Calculated properties

TiAl$_{3}$N$_{4}$ (space group I4/mmm, #139), Pb$_\text{Ti}$, Pb doping level: 20% by DFT-PBEsol -> N(E) within ~0.4 eV of E$_{F}$ 0.290 states/eV per atom
Ti (space group P6/mmm), Al substituting for Ti (14-fold site), 1 in 36 by DFT-PBEsol -> N(E) within ~0.4 eV of E$_{F}$ 1.106 states/eV per atom
Zr4NbC5 (space group R-3m) by DFT-PBEsol -> N(E) within ~0.4 eV of E$_{F}$ 0.237 states/eV per atom
U$_{3}$Fe$_{2}$NiAl$_{3}$ (space group P-62m, #189), Cd$_\text{Al}$, 1/9 substitution by DFT-PBEsol (remark: doubtful) -> N(E) within ~0.4 eV of E$_{F}$ 1.642 states/eV per atom, spin polarization around the Fermi energy 41.20 %, M$_{tot}$ per cell 9.227 μ_B, largest single-site spin moment (m$_{max}$) 1.280 μ_B
K3WS4 (space group I-43m), neutral S-on-W antisite, 32-atom cell by DFT-PBEsol -> N(E) within ~0.4 eV of E$_{F}$ 0.394 states/eV per atom
Y$_{3}$MoC$_{3}$ (space group Cmcm, #63), La$_\text{Y}$ (site 1 of 2), La doping level: 8.33% by r2SCAN+SOC -> N(E) within ~0.4 eV of E$_{F}$ 0.388 states/eV per atom
Ba$_{2}$Co$_{5}$Ge$_{4}$ (space group C2/m, #12) by DFT-PBEsol -> N(E) within ~0.4 eV of E$_{F}$ 0.844 states/eV per atom, spin polarization around the Fermi energy -26.09 %, largest single-site spin moment (m$_{max}$) 0.991 μ_B
Ca$_{4}$Ir (space group Pm-3m, #221), V$_\text{Ca}$ (q = 0) (2-fold site), calculated in a cell of 40 atoms by DFT-HSE06 -> N(E) within ~0.4 eV of E$_{F}$ 0.506 states/eV per atom
Sr$_{9}$In$_{3}$O$_{2}$ (space group P-3m1, #164), In$_\text{i}$ (q = 0), calculated in a cell of 28 atoms by DFT-PBEsol -> N(E) within ~0.4 eV of E$_{F}$ 0.862 states/eV per atom
ordered Ge$_{2.5}$Si$_{4.5}$C (space group Pmm2, #25), As$_\text{Ge}$ (next to 1 C), 1/20 substitution by vdW-DF-cx -> N(E) within ~0.4 eV of E$_{F}$ 0.102 states/eV per atom
tetragonal yttrium dicarbide (space group I4/mmm, #139), Lu$_\text{Y}$, 1/8 substitution by DFT (LDA) -> N(E) within ~0.4 eV of E$_{F}$ 0.264 states/eV per atom
C40 titanium disilicide (space group P6$_{2}$22, #180), Cd$_\text{Si}$, Cd doping level: 5.56% by DFT (LDA) -> N(E) within ~0.4 eV of E$_{F}$ 0.519 states/eV per atom